Computed values

rhombohedral Ba2ZnTeO6 (No. 166) was studied in r²SCAN, where its largest principal effective mass of holes equals 3.04 m_0, its splitting between the top two valence bands at the VBM equals 0.36 eV, its minimum vertical separation between the two lowest conduction bands near the CBM equals 1.72 eV, its smallest energy separation to the next band among states near the valence band maximum equals 0.00 eV, its splitting between the spin-up and spin-down conduction band minima equals 0.00 eV and its depth of the highest opposite-spin valence state below the valence band maximum equals 0.00 eV.